Calculated properties

a-InGaZnO₄ (low density, 5.24 g/cc), O atom (bonded to 2 In and 1 Ga; 3.78 Å from the defect) at interstitial H (charge -1; as H on metal; nearest metals Ga at 1.6 Å, In at 2.7 Å, Ga at 2.7 Å, Ga at 2.9 Å and Zn at 2.9 Å)
functional: DFT-r2SCAN
remark: such values missed their lab check; a learned potential made the glass; usually not the lowest form at this charge
¹⁷O quadrupole coupling constant (C_Q): 3.28 MHz
asymmetry η_Q of the quadrupole coupling tensor: 0.32